Calculated properties

formula & space group & system & theory & remark & result \\
\hline
HfCuSn intermetallic & F$\bar{4}$3m, cubic & - & HISS+SOC & - & density of states within about 0.2 eV of the Fermi level 0.388 states/eV per atom; mean Fermi velocity 7.199 10⁵ m/s \\
sodium silver gold selenide Na$_2$AgAuSe$_2$ & P$\bar{6}$m2, hexagonal & - & MACE-MPA-0 (machine-learned potential) & - & volume 24.3 Å³ per atom \\
NaLi$_5$Br$_2$I$_4$ & Cmmm, orthorhombic & - & r2SCAN+D3(BJ) & doubtful: it includes the strain energy of another functional's geometry & formation energy -1.68 eV per atom \\
MgNi$_2$Al intermetallic & P4/mmm, tetragonal & uniaxially strained by +0.75% along [110] & r2SCAN+rVV10 & - & volume 12.7 Å³ per atom \\
ordered Cs$_2$AuSb$_{0.5}$P$_{0.5}$ & Amm2, orthorhombic & - & r2SCAN & - & lattice constant a 7.037 Å; lattice constant b 11.38 Å; lattice constant c 7.784 Å; density 5.747 g/cm³; mean distance to the nearest neighbour 3.068 Å \\
MgCd3SSe3 & R3m & +2% biaxial strain in the (0001) plane & PBEsol & - & lowest optical phonon at the zone centre (negative if imaginary) 29.76 cm⁻¹ \\
InGa3Te3S & P3m1 & - & PET-OMAD-S+D3(BJ) (machine-learned potential) & - & shear modulus (Hill average) 20.16 GPa; Young's modulus (Hill average) 50.85 GPa; elastic constant C11 76.76 GPa; elastic constant C12 24.79 GPa; elastic constant C13 15.99 GPa; elastic constant C33 57.31 GPa \\
Y$_2$Au$_2$S$_3$O & Pm, monoclinic & - & PBEsol & - & hole mass (harmonic mean over directions) 0.817 m_e; highest zone-centre vibration of the computed cell 549.9 cm⁻¹ \\